BiKP4O12 [P21]
functional: DFT (r2SCAN)
hole mass (along b): 3.2 m_e
hole mass (at 10° from the normal to the ab plane): 4.2 m_e
hole mass (at 10° from a): 15 m_e